Relaxed structures from a DFT study of interstitial Cu near the interface of amorphous HfO2 on amorphous In3GaZn2O8

They can include metastable forms and reference structures, such as a clean host or a free molecule. Learned potentials proposed many of the starting structures, and made any amorphous part.

A periodic cell (CuGa10Hf40In30O160Zn20, charge +2, net moment 1 μB), relaxed in r2SCAN:
261
Lattice="11 0 0 0 11 0 0 0 26.6804" pbc="T T T"
In 1.653 9.33 0.232
O 4.602 5.69 0.321
Zn 7.055 2.99 0.409
O 5.043 10.978 0.541
Ga 0.837 4.112 0.715
O 3.387 8.243 0.662
O 10.542 5.439 0.938
In 9.732 1.76 0.969
O 0.293 7.859 1.141
Zn 4.793 1.769 1.23
O 7.139 4.76 1.375
O 7.496 9.7 1.432
O 8.761 7.291 1.601
Zn 6.931 7.771 1.651
In 9.648 9.386 1.769
O 0.594 2.666 1.917
O 1.987 5.089 1.927
O 0.687 10.242 1.918
In 3.667 6.497 2.025
In 4.673 9.52 1.959
In 1.792 0.985 2.196
Zn 7.201 0.366 2.359
O 6.47 2.268 2.366
In 8.901 5.256 2.36
Ga 0.718 6.468 2.373
O 9.227 0.398 2.493
O 3.511 2.159 2.6
Zn 5.929 4.101 2.725
O 9.169 3.177 2.784
O 5.327 7.647 2.755
O 3.06 10.412 3.025
O 2.121 7.356 3.215
Zn 2.978 3.871 3.332
O 4.569 5.075 3.502
O 5.73 10.684 3.528
O 10.509 5.939 3.67
In 1.473 9.203 3.744
O 10.232 9.075 3.88
Zn 4.199 0.782 3.979
Zn 7.798 2.434 3.972
In 10.968 3.411 4.029
O 7.831 5.608 4.208
O 0.677 1.274 4.256
In 9.916 0.111 4.536
In 5.701 6.631 4.712
In 9.208 7.364 4.684
O 1.81 4.007 4.808
O 7.249 8.124 4.767
O 7.962 0.685 4.923
In 6.602 9.945 5.346
O 3.46 1.376 5.573
O 6.98 3.103 5.628
O 9.722 3.639 5.645
O 3.783 6.951 5.678
O 1.797 9.307 5.784
Ga 8.025 4.657 5.859
In 1.503 1.132 6.274
In 2.572 5.296 6.268
O 4.7 9.74 6.328
O 6.287 5.535 6.372
O 10.62 0.047 6.52
O 9.84 7.958 6.555
Ga 3.313 8.498 6.56
Zn 5.455 3.593 6.898
Ga 4.229 0.425 6.988
In 7.59 1.448 6.962
Zn 0.272 9.168 7.013
O 7.435 10.368 7.206
O 5.545 1.594 7.441
O 8.792 5.327 7.429
O 3.8 4.272 7.528
O 0.958 5.554 7.484
In 10.539 3.984 7.679
O 2.683 0.281 7.934
O 0.82 2.263 7.935
Ga 9.114 7.058 7.953
O 9.045 2.336 8.077
Zn 6.338 6.063 8.203
O 2.809 8.099 8.282
In 10.268 0.587 8.58
O 7.506 7.567 8.749
O 6.314 4.088 8.799
O 0.455 9.774 8.869
Zn 1.438 6.732 9
In 6.998 9.681 9.105
O 10.385 7.034 9.291
Zn 2.092 1.947 9.385
Zn 5.406 1.327 9.473
In 4.292 4.468 9.592
In 2.59 9.79 9.56
O 4.951 10.392 9.588
O 7.274 1.219 9.708
O 9.021 10.04 9.74
In 7.992 3.368 9.77
O 10.021 4.25 9.8
O 3.958 2.447 9.893
O 5.261 6.426 9.854
O 2.627 5.67 10.249
Ga 10.478 8.808 10.274
O 10.411 1.213 10.53
O 1.307 8.047 10.716
O 2.293 0.462 10.766
Ga 9.785 5.917 10.789
In 6.997 7.075 11.029
In 3.757 7.204 11.132
O 1.641 2.973 11.205
O 7.991 5.267 11.171
O 6.62 9.1 11.17
In 8.505 0.575 11.262
O 9.149 7.671 11.348
In 10.591 3.046 11.595
O 3.522 9.165 11.611
Ga 5.13 10.133 11.576
O 8.484 2.7 11.782
Zn 0.738 0.396 11.857
In 3.551 1.924 11.948
O 4.056 4.092 12.084
In 2.023 4.806 12.117
O 10.785 9.709 12.096
O 5.427 0.893 12.232
O 10.861 5.253 12.184
O 5.392 6.788 12.569
In 1.345 8.378 12.801
Zn 8.062 4.229 12.91
O 8.043 10.697 13.042
In 9.122 8.806 13.121
O 10.826 1.53 13.169
O 2.593 6.619 13.199
Ga 4.994 5.112 13.256
O 2.634 1.012 13.612
O 5.2 9.855 13.687
O 6.408 4.114 13.8
O 10.714 7.526 13.888
O 1.242 3.959 13.971
Zn 5.865 8.055 14.044
O 7.718 7.707 14.087
Hf 6.372 0.407 14.221
O 9.205 4.617 14.418
Hf 10.98 5.613 14.382
Zn 3.392 10.376 14.378
Zn 9.796 0.75 14.689
Hf 1.197 2.062 14.694
O 2.235 8.789 14.712
O 4.336 5.307 15.001
O 5.224 1.943 15.09
Hf 3.167 6.993 15.334
O 8.107 0.411 15.399
O 0.519 10.994 15.399
Zn 8.291 6.73 15.581
O 10.441 2.449 15.681
O 4.896 8.004 15.735
Hf 5.842 3.908 15.762
O 1.504 5.944 15.838
O 2.492 2.388 16.234
O 5.863 10.753 16.194
O 10.006 5.965 16.272
O 7.504 2.801 16.365
Hf 9.254 3.882 16.43
O 6.992 5.436 16.403
O 3.163 10.692 16.365
Hf 1.355 9.754 16.659
Hf 4.36 1.228 16.818
O 7.652 7.949 17.075
Hf 7.84 0.92 17.309
O 2.536 7.818 17.319
O 10.84 8.283 17.343
Hf 5.854 8.964 17.287
O 4.678 3.459 17.369
O 0.162 4.13 17.596
Hf 0.633 6.394 17.65
O 9.563 10.682 17.652
Hf 2.032 3.311 17.921
O 8.659 4.638 18.242
O 5.959 1.299 18.273
O 9.248 2.061 18.285
Hf 9.092 8.814 18.321
Hf 7.093 6.006 18.372
O 5.313 7.308 18.415
O 7.29 10.077 18.522
O 1.381 10.621 18.508
O 3.387 1.874 18.674
O 2.21 5.197 18.722
O 4.624 9.794 18.772
O 0.897 2.107 19.078
Hf 3.515 8.064 19.183
Hf 10.518 0.528 19.27
Hf 5.213 2.988 19.402
Hf 10.093 3.662 19.429
O 6.131 4.734 19.469
O 10.699 5.869 19.527
O 8.367 7.182 19.482
O 1.474 7.718 19.767
O 10.133 9.409 19.947
Hf 2.605 0.579 20.064
Hf 6.229 10.992 20.149
O 6.812 2.236 20.453
Hf 1.548 5.773 20.644
O 3.675 6.625 20.614
O 4.556 1.07 20.748
O 9.908 1.942 20.714
O 8.78 4.484 20.785
O 2.95 9.607 20.772
O 0.743 0.124 21.013
O 0.557 3.986 21.023
O 4.308 3.729 21.117
Hf 9.327 6.366 21.136
O 7.969 10.892 21.081
Hf 0.734 9.041 21.233
O 2.326 1.932 21.634
O 5.82 9.602 21.661
Hf 7.421 3.468 21.858
O 0.133 6.966 21.919
O 8.008 7.63 22.048
Hf 0.378 2.135 22.055
Hf 4.418 5.552 22.173
O 6.439 5.223 22.366
O 2.307 5.655 22.546
Hf 7.975 9.58 22.52
Hf 4.098 2.21 22.622
Hf 4.003 9.266 22.608
O 10.091 9.376 22.746
O 1.975 8.585 22.877
O 6.164 2.318 23.149
O 8.929 5.481 23.12
O 4.049 0.172 23.179
O 8.82 2.686 23.177
O 4.706 7.408 23.238
O 4.103 4.104 23.618
O 0.586 0.665 23.716
Hf 7.306 6.602 23.741
O 0.376 3.235 23.802
Hf 1.367 6.877 23.827
O 8.528 10.906 24.194
O 7.19 8.623 24.281
Hf 7.516 1.702 24.522
Hf 9.681 4.193 24.518
O 3.158 1.974 24.57
Hf 10.44 10.209 24.576
O 3.801 9.304 24.835
O 6.107 0.223 24.927
O 5.73 5.912 24.894
O 10.892 5.928 24.913
O 2.814 6.304 25.137
O 0.552 8.506 25.234
Hf 4.097 0.258 25.276
Hf 1.134 1.896 25.273
O 7.963 3.499 25.406
Hf 4.45 7.477 25.484
Hf 3.894 4.264 25.569
O 8.302 6.233 25.597
Hf 7.222 9.861 26.013
O 10.798 0.526 26.165
O 10.572 3.141 26.207
O 2.148 3.573 26.24
O 9.234 9.13 26.163
Hf 10.005 7.12 26.336
O 5.161 2.907 26.38
O 2.37 0.374 26.525
Cu 6.582 5.659 26.523
O 7.896 1.152 26.637
O 5.99 8.309 26.609

A periodic cell (CuGa10Hf40In30O160Zn20, charge +1), relaxed in r2SCAN:
261
Lattice="11 0 0 0 11 0 0 0 26.6804" pbc="T T T"
O 4.266 5.781 0.314
In 1.64 9.317 0.299
O 4.88 0.039 0.501
O 3.404 8.312 0.671
Ga 0.673 4.101 0.772
O 10.399 5.486 0.881
In 9.51 1.893 0.996
Zn 4.833 1.834 1.122
O 0.267 7.855 1.147
O 7.459 9.724 1.425
O 6.867 5.647 1.646
Zn 5.669 4.194 1.755
Zn 6.897 7.75 1.824
In 9.624 9.441 1.84
O 1.868 5.107 1.894
O 0.657 10.293 1.898
O 0.404 2.696 1.972
In 4.63 9.604 1.99
In 3.598 6.58 2.107
Zn 7.142 0.471 2.25
O 6.329 2.343 2.333
In 1.635 1.065 2.407
In 8.765 5.325 2.422
Ga 0.649 6.469 2.4
O 8.775 7.547 2.393
O 9.173 0.458 2.494
O 3.407 2.188 2.474
O 8.986 3.258 2.781
O 5.198 7.776 2.864
O 2.992 10.479 3.07
O 2.021 7.389 3.245
Zn 3.005 3.907 3.314
O 4.596 5.036 3.271
O 5.698 10.774 3.487
O 10.516 5.793 3.673
In 1.451 9.249 3.818
Zn 4.204 0.937 3.88
Zn 7.475 2.558 3.905
In 10.878 3.582 4.04
O 10.292 9.244 4.001
O 0.594 1.379 4.309
O 7.871 5.651 4.362
In 9.818 0.247 4.561
In 5.703 6.513 4.647
In 9.105 7.484 4.579
O 1.817 3.988 4.793
O 7.852 0.746 4.903
O 7.119 8.111 4.911
In 6.533 9.977 5.312
O 3.415 1.389 5.517
O 6.966 3.124 5.692
O 9.721 3.653 5.726
O 3.76 6.894 5.66
Ga 8.023 4.663 5.93
O 1.804 9.274 5.85
In 1.468 1.221 6.28
In 2.548 5.265 6.269
O 4.664 9.742 6.331
O 6.209 5.503 6.403
O 10.601 0.09 6.529
O 9.812 7.92 6.505
Ga 3.327 8.445 6.56
Ga 4.181 0.434 6.919
In 7.567 1.46 6.949
Zn 5.42 3.603 6.902
Zn 0.202 9.181 6.959
O 7.413 10.382 7.189
O 5.504 1.579 7.421
O 8.723 5.304 7.544
O 0.948 5.558 7.502
O 3.736 4.207 7.551
In 10.521 4 7.716
O 2.665 0.339 7.925
Ga 9.098 7.063 7.928
O 0.797 2.289 7.971
O 9.014 2.328 8.11
Zn 6.334 6.077 8.195
O 2.873 8.076 8.316
In 10.257 0.588 8.578
O 6.285 4.076 8.825
O 7.501 7.583 8.759
O 0.45 9.762 8.842
Zn 1.443 6.743 8.99
In 6.987 9.697 9.084
O 10.374 7.04 9.279
Zn 5.372 1.307 9.423
Zn 2.105 1.95 9.378
In 2.588 9.806 9.514
In 4.286 4.462 9.587
O 4.912 10.374 9.608
O 7.234 1.191 9.719
O 9.019 10.036 9.735
In 7.975 3.367 9.769
O 10.025 4.243 9.829
O 3.958 2.441 9.912
O 5.265 6.427 9.852
O 2.632 5.668 10.253
Ga 10.482 8.805 10.252
O 10.405 1.204 10.534
O 1.324 8.045 10.699
O 2.3 0.449 10.76
Ga 9.79 5.919 10.782
In 7.005 7.086 11.007
In 3.76 7.227 11.085
In 8.491 0.566 11.247
O 1.643 2.962 11.22
O 7.993 5.273 11.173
O 6.617 9.109 11.164
O 9.158 7.671 11.346
In 10.591 3.038 11.593
Ga 5.122 10.133 11.571
O 3.517 9.159 11.675
Zn 0.74 0.391 11.836
O 8.48 2.692 11.78
In 3.561 1.917 11.947
O 4.061 4.082 12.095
In 2.035 4.802 12.111
O 10.803 9.701 12.085
O 10.875 5.261 12.184
O 5.432 0.88 12.256
O 5.39 6.787 12.56
In 1.382 8.391 12.784
Zn 8.07 4.235 12.896
O 8.062 10.691 13.036
In 9.147 8.803 13.114
O 10.849 1.521 13.167
Ga 5.008 5.11 13.248
O 2.581 6.606 13.217
O 2.654 1.006 13.613
O 5.234 9.851 13.718
O 6.421 4.105 13.798
O 10.746 7.542 13.886
O 1.258 3.954 13.977
Zn 5.888 8.042 14.025
O 7.742 7.699 14.08
Hf 6.399 0.4 14.214
O 9.23 4.623 14.397
Hf 0.013 5.627 14.362
Zn 3.418 10.375 14.371
Zn 9.827 0.722 14.672
Hf 1.222 2.056 14.684
O 2.264 8.79 14.715
O 4.355 5.293 15.001
O 5.239 1.927 15.1
Hf 3.194 6.987 15.317
O 8.144 0.374 15.391
O 0.554 10.982 15.397
Zn 8.315 6.708 15.562
O 10.457 2.419 15.671
O 4.931 7.992 15.729
Hf 5.853 3.888 15.758
O 1.537 5.938 15.825
O 2.523 2.355 16.232
O 5.917 10.766 16.223
O 7.533 2.781 16.339
O 10.04 5.959 16.253
Hf 9.283 3.868 16.385
O 7 5.426 16.387
O 3.206 10.681 16.364
Hf 1.398 9.745 16.649
Hf 4.405 1.208 16.842
O 7.689 7.933 17.058
Hf 7.874 0.895 17.294
O 2.575 7.804 17.309
O 10.881 8.27 17.328
Hf 5.893 8.948 17.272
O 4.705 3.425 17.38
O 0.209 4.109 17.56
Hf 0.674 6.384 17.626
O 9.606 10.663 17.639
Hf 2.077 3.284 17.909
O 8.691 4.615 18.188
O 6.022 1.305 18.314
O 9.272 2.032 18.283
Hf 9.13 8.793 18.3
Hf 7.126 5.978 18.353
O 5.357 7.306 18.414
O 7.335 10.056 18.52
O 1.424 10.607 18.509
O 3.425 1.854 18.699
O 2.262 5.171 18.707
O 4.666 9.796 18.746
O 0.921 2.099 19.063
Hf 3.558 8.062 19.172
Hf 10.557 0.508 19.259
Hf 5.25 2.971 19.445
Hf 10.136 3.63 19.384
O 6.114 4.738 19.449
O 8.424 7.145 19.443
O 10.746 5.832 19.489
O 1.516 7.685 19.742
O 10.171 9.387 19.93
Hf 2.652 0.554 20.09
Hf 6.28 10.977 20.149
O 6.825 2.232 20.556
Hf 1.598 5.732 20.608
O 3.729 6.628 20.615
O 9.934 1.929 20.703
O 8.762 4.446 20.669
O 3.008 9.581 20.742
O 4.601 1.049 20.771
O 0.782 0.105 21
O 0.564 3.974 21.013
Hf 9.386 6.3 21.085
O 8.023 10.886 21.073
O 4.309 3.68 21.166
Hf 0.781 9.024 21.201
O 5.892 9.555 21.618
O 2.358 1.906 21.675
Hf 7.601 3.407 21.923
O 0.194 6.92 21.881
O 8.083 7.587 21.982
Hf 0.388 2.112 22.075
Hf 4.462 5.511 22.151
O 6.472 5.086 22.42
O 2.376 5.568 22.505
Hf 8.066 9.536 22.482
Hf 4.116 9.167 22.6
Hf 4.125 2.163 22.668
O 10.174 9.316 22.715
O 2.068 8.553 22.816
O 8.942 5.333 22.975
O 4.091 0.109 23.126
O 8.969 2.557 23.209
O 4.929 7.294 23.178
O 6.228 2.401 23.338
O 0.581 0.627 23.671
Hf 7.31 6.614 23.653
Hf 1.429 6.863 23.728
O 0.453 3.212 23.812
O 4.243 4.133 23.773
O 8.6 10.808 24.143
O 7.238 8.598 24.222
Hf 9.734 4.186 24.482
Hf 7.65 1.567 24.639
O 3.208 1.942 24.583
Hf 10.496 10.166 24.577
O 3.947 9.169 24.744
O 0.07 5.832 24.847
O 6.147 0.18 24.92
Zn 6.112 3.958 24.879
O 2.857 6.315 25.01
O 5.951 5.909 25.064
Hf 4.083 0.132 25.22
O 8.612 6.288 25.248
O 0.612 8.436 25.188
Hf 1.095 1.797 25.29
O 7.942 3.519 25.324
Hf 4.584 7.389 25.606
Hf 3.538 4.399 25.669
Hf 7.303 9.813 26.022
O 10.711 0.521 26.115
O 2.261 0.174 26.202
O 10.467 3.12 26.192
Hf 10.206 7.104 26.198
O 9.281 9.036 26.174
O 1.985 3.435 26.342
O 5.058 3.319 26.531
O 7.945 0.949 26.569
Cu 7.485 5.936 26.649
O 6.032 8.332 26.639

A periodic cell (CuGa10Hf40In30O160Zn20, charge +2, net moment 1 μB), relaxed in r2SCAN:
261
Lattice="11 0 0 0 11 0 0 0 26.6804" pbc="T T T"
O 5.927 8.328 0.062
In 1.627 9.296 0.191
O 4.503 5.849 0.373
O 5.102 0.027 0.514
Ga 0.792 4.127 0.732
Cu 6.502 6.612 0.729
O 3.333 8.255 0.681
In 9.545 1.871 0.876
O 10.475 5.471 0.95
Zn 5.136 1.919 1.13
O 0.094 7.917 1.18
O 6.931 4.872 1.298
O 8.37 7.143 1.404
O 7.572 9.714 1.541
In 9.743 9.59 1.671
O 0.589 2.651 1.903
In 4.701 9.504 1.878
O 0.767 10.279 1.869
In 1.912 1.018 1.98
O 1.86 5.12 1.984
In 3.558 6.522 2.102
In 8.755 5.232 2.307
Zn 7.248 0.424 2.437
O 3.586 2.206 2.406
Ga 0.585 6.516 2.377
O 9.275 0.506 2.497
Zn 7.21 8.163 2.64
O 6.335 2.18 2.718
O 9.112 3.192 2.682
Zn 6.004 4.097 2.809
O 5.263 7.67 2.882
O 3.142 10.482 2.948
O 1.984 7.404 3.222
Zn 2.944 3.803 3.283
O 4.47 5.039 3.469
O 5.801 10.546 3.535
O 10.299 6.03 3.648
In 1.551 9.337 3.711
Zn 4.371 0.906 3.795
O 10.287 9.16 3.843
In 10.952 3.277 3.921
O 7.422 5.252 4.015
Zn 7.84 2.469 4.067
O 0.735 1.226 4.224
In 9.953 0.147 4.562
O 7.439 8.057 4.592
In 5.595 6.49 4.686
O 1.78 3.879 4.807
In 9.479 7.483 4.858
O 7.988 0.657 4.959
In 6.646 9.866 5.347
O 3.562 1.327 5.454
O 9.648 3.546 5.5
O 3.733 6.866 5.682
O 6.976 3.074 5.775
Ga 7.953 4.675 5.773
O 1.848 9.271 5.753
In 1.59 1.284 6.203
In 2.558 5.196 6.244
O 4.751 9.634 6.334
O 6.339 5.639 6.392
O 10.719 0.13 6.531
Ga 3.323 8.435 6.543
O 9.855 8.227 6.688
Ga 4.25 0.356 6.882
In 7.605 1.386 7.009
Zn 5.456 3.504 6.955
O 8.995 5.538 7.056
Zn 0.428 9.293 7.065
O 7.448 10.289 7.202
O 0.957 5.563 7.439
O 5.546 1.501 7.451
O 3.824 4.247 7.53
In 10.51 4.009 7.586
O 2.714 0.311 7.862
O 0.873 2.35 7.894
Ga 9.138 7.135 7.961
O 9.068 2.365 8.056
Zn 6.284 6.111 8.214
O 2.799 8.113 8.277
In 10.343 0.641 8.563
O 6.339 4.122 8.785
O 7.524 7.541 8.772
O 0.521 9.837 8.929
Zn 1.448 6.727 8.976
In 7.023 9.662 9.124
O 10.414 7.053 9.282
Zn 2.126 1.994 9.358
Zn 5.394 1.279 9.457
In 2.657 9.831 9.539
In 4.308 4.479 9.609
O 4.958 10.355 9.606
O 7.286 1.204 9.665
O 9.975 4.3 9.724
O 9.054 10.049 9.718
In 7.989 3.36 9.768
O 3.995 2.457 9.891
O 5.251 6.45 9.868
O 2.629 5.667 10.228
Ga 10.518 8.829 10.278
O 10.426 1.241 10.513
O 2.318 0.5 10.736
O 1.328 8.027 10.733
Ga 9.779 5.935 10.772
In 6.991 7.073 11.068
In 3.72 7.22 11.136
In 8.528 0.572 11.238
O 1.644 2.993 11.175
O 7.988 5.272 11.183
O 6.647 9.105 11.187
O 9.161 7.683 11.333
In 10.594 3.068 11.574
O 3.524 9.187 11.624
Ga 5.147 10.127 11.603
Zn 0.765 0.417 11.839
O 8.487 2.7 11.759
In 3.567 1.932 11.941
O 4.059 4.103 12.072
In 2.023 4.813 12.107
O 10.799 9.729 12.087
O 5.444 0.898 12.226
O 10.854 5.244 12.156
O 5.373 6.801 12.574
In 1.346 8.392 12.808
Zn 8.056 4.223 12.907
O 8.066 10.716 13.031
O 10.834 1.544 13.147
In 9.124 8.816 13.108
O 2.587 6.62 13.193
Ga 4.986 5.121 13.259
O 2.632 1.013 13.591
O 5.214 9.865 13.693
O 6.398 4.111 13.792
O 10.709 7.528 13.871
O 1.24 3.964 13.958
O 7.719 7.698 14.062
Zn 5.867 8.058 14.057
Hf 6.381 0.421 14.227
O 9.21 4.607 14.402
Hf 10.978 5.616 14.372
Zn 3.394 10.386 14.378
Zn 9.8 0.747 14.663
Hf 1.197 2.064 14.688
O 2.241 8.792 14.71
O 4.328 5.309 15.001
O 5.215 1.94 15.085
Hf 3.164 6.998 15.341
O 8.114 0.406 15.392
O 0.523 10.991 15.383
Zn 8.283 6.737 15.575
O 10.441 2.442 15.668
O 4.894 8.012 15.738
Hf 5.836 3.907 15.762
O 1.496 5.95 15.829
O 2.484 2.383 16.234
O 5.874 10.765 16.201
O 7.501 2.798 16.348
O 10 5.965 16.252
Hf 9.254 3.877 16.413
O 6.975 5.445 16.388
O 3.165 10.694 16.36
Hf 1.354 9.757 16.66
Hf 4.363 1.229 16.829
O 7.648 7.951 17.07
Hf 7.84 0.915 17.305
O 2.53 7.821 17.319
O 10.834 8.281 17.339
Hf 5.849 8.969 17.296
O 4.675 3.439 17.363
O 0.159 4.131 17.583
Hf 0.624 6.391 17.645
O 9.562 10.68 17.646
Hf 2.03 3.307 17.924
O 8.652 4.646 18.211
O 5.971 1.302 18.288
O 9.242 2.063 18.275
Hf 9.088 8.813 18.324
Hf 7.087 6.007 18.363
O 5.306 7.32 18.417
O 7.29 10.075 18.526
O 1.386 10.624 18.503
O 3.388 1.868 18.684
O 2.201 5.199 18.723
O 4.618 9.807 18.773
O 0.89 2.112 19.073
Hf 3.506 8.072 19.195
Hf 10.522 0.528 19.263
Hf 5.218 2.985 19.417
Hf 10.079 3.662 19.419
O 6.092 4.745 19.434
O 10.682 5.868 19.518
O 8.349 7.188 19.49
O 1.463 7.718 19.773
O 10.134 9.419 19.936
Hf 2.615 0.568 20.078
Hf 6.233 10.991 20.161
O 6.804 2.236 20.492
Hf 1.528 5.772 20.64
O 3.677 6.643 20.627
O 9.9 1.936 20.706
O 8.731 4.47 20.731
O 4.559 1.059 20.764
O 2.957 9.597 20.779
O 0.744 0.12 21.008
O 0.531 3.989 21.02
O 4.286 3.715 21.118
Hf 9.297 6.343 21.139
O 7.959 10.86 21.102
Hf 0.708 9.042 21.241
O 2.324 1.926 21.637
O 5.817 9.578 21.675
Hf 7.462 3.438 21.915
O 0.109 6.954 21.919
Hf 0.373 2.126 22.052
O 7.999 7.602 22.088
Hf 4.408 5.523 22.161
O 6.413 5.17 22.386
O 2.294 5.663 22.534
Hf 7.918 9.552 22.55
Hf 4.099 2.199 22.641
Hf 4.007 9.23 22.626
O 10.082 9.357 22.74
O 1.974 8.583 22.877
O 8.882 5.387 23.055
O 4.023 0.141 23.169
O 6.158 2.332 23.212
O 8.835 2.629 23.212
O 4.763 7.357 23.279
O 4.037 4.103 23.62
O 0.563 0.667 23.707
O 0.402 3.24 23.793
Hf 7.253 6.563 23.769
Hf 1.346 6.881 23.807
O 8.511 10.876 24.157
O 7.135 8.582 24.345
Hf 9.706 4.201 24.489
Hf 7.508 1.643 24.601
O 3.139 1.942 24.566
Hf 10.412 10.217 24.56
O 3.803 9.27 24.849
O 6.088 0.157 24.876
O 10.916 5.919 24.913
O 5.754 5.785 25.009
O 2.803 6.324 25.117
O 0.52 8.499 25.228
Hf 4.092 0.232 25.265
Hf 1.122 1.894 25.269
O 8.375 6.159 25.45
O 8.108 3.384 25.489
Hf 4.472 7.435 25.499
Hf 3.813 4.347 25.562
Zn 6.662 4.374 26.142
Hf 7.207 9.874 26.085
O 10.761 0.542 26.157
O 10.593 3.161 26.202
O 9.206 9.133 26.161
O 5.177 3.043 26.259
O 2.128 3.574 26.273
Hf 9.922 7.101 26.296
O 2.356 0.354 26.495
O 7.883 0.91 26.589
